DFT results

Crystal & Space group & System & Method & Resistivity ρ at 300 K [μΩ·cm] \\
\hline
Ag1 Cu1 Li1 & P3m1 & - & GGA-PBEsol & 6.2 \\
Ta1 Ti2 W5 & I4/mmm & - & GGA-PBEsol & 11.0 \\
LaPtCuGa & R3m & - & r²SCAN & 32.5 \\
Ti3IrPdIn3 & P-6 & - & r²SCAN & 135.3 \\
orthorhombic cobalt monophosphide & - & - & GGA-PBEsol & 27.5 \\
CaMgCu & I4mm & - & r²SCAN & 15.3 \\
C1 Hf1 S1 V1 & P-6m2 & fixed HfNbCS cell & GGA-PBEsol & 89.9 \\
Ca1 Ge1 Zn1 & P4/nmm & - & r²SCAN & 53.1 \\
Ag4 Sc1 & I4/m & - & r²SCAN & 9.8 \\
In1 Nb1 Ta1 & I4mm & - & r²SCAN & 26.2 \\
Al4 Pt1 Ru3 & Pmmm & fixed Ru3NiAl4 cell & GGA-PBEsol & 9.1 \\
La3 O1 Y1 & Pm-3m & - & GGA-PBEsol & 30.0 \\